DFT results

Formula	Symmetry	System	Functional	Remark	Result	measured
SiGe	Pmma	neutral Si vacancy defect (Vac_{Si}), +3% biaxial strain in the (010) plane (cubic {110}), 32-atom supercell	DFT (LDA)	doubtful	total magnetization of the cell 0.312 Bohr magnetons; maximum local spin moment 0.111 Bohr magnetons	-
InTe	Fm-3m	-	DFT (LDA)	-	near-Fermi-level density of states (DOS, window half-width ≈ 0.4 eV) 0.383 states/eV per atom	-
Cd2HfZrO6	R3	neutral antisite Zr on the Cd sublattice (Zr_{Cd}) (site 2 of 2), 30 atoms per supercell	RPBE	-	computed largest eigenvalue gap in the neighborhood of the Fermi level 1.665 eV; computed E_LUMO − E_HOMO 0.083 eV	-
Hf11AlN16	P-4m2	-	DFT-r2SCAN	-	maximum local spin moment 0.042 Bohr magnetons	-
CsGaS2-mC16	C2/c	(001) surface, 16.6 Å film	PBE+D3(BJ)	-	computed lowest direct bandgap 2.659 eV	-
Hf2ZrTiO8	I-42m	neutral Hf vacancy defect (Vac_{Hf}), 24 atoms per supercell	DFT-PBE	-	average outward relaxation of the first-neighbor shell around the defect 0.352 Å; maximum host-atom displacement 0.460 Å	-
BiSbTe3	-	two-dimensional crystal	HSE06@PBE	-	CBM depth below vacuum 4.3 eV	-
Ta2O2F3	C2/c	neutral Ta vacancy defect (Vac_{Ta}), 28 atoms per supercell, pure elements as reference	SevenNet-l3i5 (machine-learned potential)	-	energy of formation -0.1 eV	-
HfZrS3Te	-	neutral antisite Te on the S sublattice (Te_{S}) (site 2 of 3) in a sheet, 36 atoms per supercell	DFT-PBEsol	doubtful	WF 5.0 eV	-
Th2SeS5	Pm	-	r²SCAN+D3(BJ)	-	mean atomic volume 26 A^3/atom	-
Sc6InGa2N9	P-31m	-	DFT-PBE	-	enthalpy of formation -1.2 eV atom⁻¹	-
Al2NP (11-20) surface	P3m1	7.0 Å slab	SCAN	-	CBM depth below vacuum 3.6 eV	-
SiGeC2	Cm	-	PET-OMat-S (machine-learned potential)	-	energy of mixing ΔE_mix (reference states: SiC and GeC, both in space group P63mc) 1.580 meV/atom	-
cubic ZnS (110) surface	-	3.8 Å slab	HSE06@PBE	-	computed lowest direct bandgap 3.995 eV	bulk ZnS (β, F-43m): band gap 3.6 eV (0 K)
Hf4SeS7	-	two-dimensional crystal	DFT-PBEsol	doubtful: the cell and its end members may not have kept one structure	mixing enthalpy ΔH_mix with respect to HfS2 and HfSe2 in the same 2D structure -0.425 meV/atom	-
TaNbC2	P-6m2	-	DFT-PBEsol	-	lowest zone-center optical phonon frequency (negative if imaginary) 121.4 1/cm	-
Pt2Ga3	-	film with its surfaces parallel to the (0001) planes, thickness of about 10 Å, with substitution of the outermost Ga by Ge	DFT-r2SCAN	-	near-Fermi-level density of states (DOS, window half-width ≈ 0.2 eV) 0.468 states/eV per atom	-
cryolite-type Na3ScCl6 (010) surface	-	7.2 Å slab	RPBE	-	computed electronic band gap 3.5 eV	-
Bi4SbAs3Se6Te6	Pm	-	PBE+D3	doubtful: it includes the strain energy of another functional's geometry	energy of mixing ΔE_mix (reference states: Bi2Sb2Se3Te3 and Bi2As2Se3Te3, both in space group Cm) 2.661 meV/atom	-
L10 NiFe (101) surface	P4/mmm	6.2 Å slab	DFT-PBE	-	WF 4.8 eV	-
Hf2ZrTiSi8	Pm	Ga substituting for Si (site 6 of 8), 1 in 16	DFT (LDA)	-	a-axis lattice constant 7.226 Å; cell length b 3.613 Å; c-axis lattice parameter 7.288 Å; ⟨d⟩ from the doped site to its 8 NNs 2.679 Å; change in cell volume per atom 0.463 %	-
Hf4CN3	Pm-3m	-	PET-OMAD-S (machine-learned potential)	-	G_H 170.1 GPa; Young's modulus E in the Hill approximation 419.0 GPa; energy of mixing ΔE_mix (reference states: HfN and HfC, both in space group Fm-3m) -51.66 meV/atom; Poisson's ratio (Voigt–Reuss–Hill average) 0.232; longitudinal wave speed c_L in a polycrystal 5.945 km/s; polycrystalline transverse sound velocity 3.514 km/s	-
Ge2Sn3SiN8	Pm	-	DFT-PBE	-	G_H 49.05 GPa; Young's modulus E in the Hill approximation 131.9 GPa; Poisson's ratio (Voigt–Reuss–Hill average) 0.345; empirical Vickers hardness estimate 7.406 GPa	-
alpha-WSi2 (001) surface	-	7.9 Å slab	MACE-MPA-0 (machine-learned potential)	-	surface formation energy 2.3 J/m^2	-